Computed values

ScPdAu4 (C2/m) / TM / density of states within about 0.2 eV of the Fermi level: 0.433 states/eV per atom
Hf3TiCN3 (Pmmm) / DFT-LDA / density of states within about 0.2 eV of the Fermi level: 0.344 states/eV per atom
MgCuZn2 (Cmmm, No. 65), at the lattice parameters of MgAgZn2 / DFT-LDA / density of states within about 0.2 eV of the Fermi level: 0.300 states/eV per atom / mean Fermi velocity: 10.57 10⁵ m/s
CaCo2As2 (P-3m1, No. 164) / r2SCAN meta-GGA / density of states within about 0.2 eV of the Fermi level: 0.786 states/eV per atom